First-principles data

A (100)-oriented surface of MgCd4O5 (magnesium cadmium oxide) [I4/m] was studied in r²SCAN, where its surface energy per unit area equals 1.02 J m⁻².

Within HSE06, Sn7GeO16 [Immm] is found to have a calculated Eg (with SOC) of 2.82 eV.

Within r²SCAN+rVV10, RaBePO4F [Cc] is found to have a density of 5.64 g/cm^3, a formation energy ΔEcp relative to the most competing phases of -35 meV atom⁻¹ and a crystal binding energy relative to isolated atoms of 5.86 eV/atom.

VNi6Al intermetallic [P6_3/mmc] was studied in r²SCAN, where its bulk modulus B0 equals 226 GPa.